Calculated properties

Mo in Im-3m, free-standing 1.18 nm thick (111) film, 13 atomic layers, with 5.8 Cl atoms/nm² adsorbed in an ordered layer on the top face by DFT (r2SCAN) (remark: not checked against measurements) → E_ads per Cl atom (vs. ½ Cl2, negative = exothermic, ZPE excluded) -3.19 eV